We ran r²SCAN on r²SCAN+rVV10 geometries on a C atom (in C2H6N; bonded to 3 H and N; one of 2 alike) of reacted Ta(NMe2)5 (split into C8H24N4Ta (on Al and N) and C2H6N (on Al)) on bare AlN(10-10) (coverage 0.59 per nm²) (remark: other products may be lower) and found that its C Bader charge (ground state) is 0.31 e, its atoms-in-molecules (AIM) charge on C with the core vacancy present and its charge counted is -0.77 e, its gain in QTAIM electron population of the adsorbate due to the core hole (exaggerates the charge transfer) is 0.16 and its initial-state C 1s CLS range over like atoms (max − min) is 0.07 eV.